{"compound": "Sr-Cu-In-Sn compound Sr2Cu3InSn4", "space_group": "P-4m2", "method": "r2SCAN", "a-axis length [Å]": 4.515, "c [Å]": 11.56}
{"compound": "iron gallium germanide (FeGaGe)", "space_group": "Fddd", "system": "Si on the Ge site, sublattice concentration 1/12", "method": "r2SCAN", "DOS within ~0.4 eV of EF [states/eV per atom]": 0.425, "spin polarisation of the electronic states near the Fermi level [%]": -13.09, "net spin magnetic moment per cell [Bohr magnetons]": 17.84, "largest on-site spin moment [Bohr magnetons]": 1.830}